{"compound": "Ba8 Ge8 H3", "space_group": "Pm", "method": "r2SCAN+rVV10", "atomic volume [Å^3/atom]": 28.2}